First-principles data

With WC, we obtain for Li4CuAsF3 (P6/mmm) (at 3 GPa) a density of states N(E) averaged over approximately EF ± 0.2 eV of 0.431 states/eV per atom. With GFN1-xTB (tight binding), we obtain for trigonal MoNbS₃Se (P3m1) a density of states N(E) averaged over approximately EF ± 0.2 eV of 0.782 states/eV per atom. Calculations on Ti3Co3Ge2Si (P-6) (+1.2% uniaxial strain along [1-100]) with r2SCAN yield a density of states N(E) averaged over approximately EF ± 0.2 eV of 0.720 states/eV per atom, a strain energy Es of 1.352 meV/atom and a uniaxial normal stress (compression negative) of 2.634 GPa. With LAK, we obtain for L12 FePd₃ (Pm3̄m) a density of states N(E) averaged over approximately EF ± 0.2 eV of 0.517 states/eV per atom, an average Fermi velocity of 4.227 10⁵ m/s, a spin polarisation in the vicinity of the Fermi level of -52.71 % and a maximum local spin moment of 3.588 μ_B. Measurements on it find an ordered moment of 3 μB (for Fe, atomically ordered, neutron diffraction). Calculations on HfZr3C4 (C2/m) (+3% biaxial strain in the (010) plane, other dimensions held) with RPBE yield a density of states N(E) averaged over approximately EF ± 0.2 eV of 0.152 states/eV per atom, a strain energy Es of 37.41 meV/atom and an average in-plane stress (tensile positive) of 14.20 GPa. Calculations on tetragonal Al₃NiRhIr (P4mm) with PBEsol yield a density of states N(E) averaged over approximately EF ± 0.2 eV of 0.422 states/eV per atom, a Drude plasma energy ħω_p averaged over directions of 4.787 eV, a free-carrier plasma energy in the ab plane of 4.898 eV, a ρ0λ averaged over transport directions of 12.55 10⁻¹⁶ Ω m², a basal-plane resistivity scaling figure of merit (ρ0λ) of 13.77 10⁻¹⁶ Ω m² and a ρ0 × λ (∥ c) of 10.65 10⁻¹⁶ Ω m². Calculations on orthorhombic NbTi₄N₅ (Immm) with vdW-DF2 yield a density of states N(E) averaged over approximately EF ± 0.2 eV of 0.525 states/eV per atom. With PBE, we obtain for beta′-ZnAg (Pm-3m) a density of states N(E) averaged over approximately EF ± 0.2 eV of 0.244 states/eV per atom and an average Fermi velocity of 14.18 10⁵ m/s. Calculations on cubic perovskite CoSrO₃ ((001) biaxial strain, ε∥ = -2.4%, ε⊥ = 0) with SCAN yield a density of states N(E) averaged over approximately EF ± 0.2 eV of 0.600 states/eV per atom, a spin polarisation in the vicinity of the Fermi level of -71.93 % and a maximum local spin moment of 2.121 μ_B. Experimentally, unstrained CoSrO3 (cubic perovskite, Pm-3m) has an ordered moment of 2.1 μB (polycrystal, for Co, electrochemical synthesis). With PBE, we obtain for monoclinic PtPdSi₂ (P2₁/m) (using the PdNiSi₂ cell parameters) a density of states N(E) averaged over approximately EF ± 0.2 eV of 0.231 states/eV per atom. With PBE+U, we obtain for orthorhombic MoIrO₅ (Amm2) (+3.6% biaxial strain parallel to (001)) a density of states N(E) averaged over approximately EF ± 0.2 eV of 0.328 states/eV per atom. Calculations on L12 FeNi₃ (Pm3̄m) (+0.8% biaxial strain parallel to (110)) with PBEsol yield a density of states N(E) averaged over approximately EF ± 0.2 eV of 0.752 states/eV per atom, a spin polarisation in the vicinity of the Fermi level of -59.99 %, a maximum local spin moment of 2.844 μ_B, a strain energy Es of 1.708 meV/atom and an average in-plane stress (tensile positive) of 3.414 GPa. In experiments on unstrained FeNi3 (Cu3Au type, Pm-3m), the ordered moment is 2.97 μB (for Fe, ordered, neutron diffraction). Calculations on tetragonal MgGaCH (P4/mmm) with PBE yield a density of states N(E) averaged over approximately EF ± 0.2 eV of 0.120 states/eV per atom. With PBE, we obtain for tetragonal Co₆NbMo (P4/mmm) a density of states N(E) averaged over approximately EF ± 0.2 eV of 0.911 states/eV per atom. With PW91, we obtain for tetragonal BiAlPd₄Y₄ (P4/m) (+1.5% strain applied along the [100] axis) a density of states N(E) averaged over approximately EF ± 0.2 eV of 0.583 states/eV per atom and a uniaxial normal stress (compression negative) of 1.158 GPa. Calculations on tetragonal SnPbCa₂O₆ (P4/mmm) with PBEsol (remark: doubtful) yield a density of states N(E) averaged over approximately EF ± 0.2 eV of 0.016 states/eV per atom. With rSCAN, we obtain for rocksalt TiN a density of states N(E) averaged over approximately EF ± 0.2 eV of 0.406 states/eV per atom and an average Fermi velocity of 7.341 10⁵ m/s. Calculations on tetragonal WRuO₅ (I4mm) with PBE yield a density of states N(E) averaged over approximately EF ± 0.2 eV of 0.718 states/eV per atom and a maximum local spin moment of 0.028 μ_B. With r2SCAN, we obtain for tetragonal BiInCs₂Cl₆ (P4/mmm) ([110]–[001] shear strain: +1.5%) (remark: doubtful) a density of states N(E) averaged over approximately EF ± 0.2 eV of 0.165 states/eV per atom. Calculations on CuCo2CrO4 (C2/m) (+1% biaxial strain in the (001) plane) with LDA yield a density of states N(E) averaged over approximately EF ± 0.2 eV of 0.298 states/eV per atom, a spin polarisation in the vicinity of the Fermi level of 5.75 % and a maximum local spin moment of 3.406 μ_B. Calculations on Fe2SSe (P4mm) with r2SCAN yield a density of states N(E) averaged over approximately EF ± 0.2 eV of 0.574 states/eV per atom and an average Fermi velocity of 2.896 10⁵ m/s. With SCAN, we obtain for ZrN (P63/mmc) (-1% biaxial strain in the (11-20) plane) a density of states N(E) averaged over approximately EF ± 0.2 eV of 0.252 states/eV per atom, a strain energy Es of 4.512 meV/atom and an average in-plane stress (tensile positive) of -5.936 GPa. With RPBE, we obtain for orthorhombic ordered Zr₀.₅Hf₀.₅N (Pmmn) a density of states N(E) averaged over approximately EF ± 0.2 eV of 0.315 states/eV per atom. Calculations on In3AlSb4 (Pmmm) with PBE yield a density of states N(E) averaged over approximately EF ± 0.2 eV of 0.478 states/eV per atom.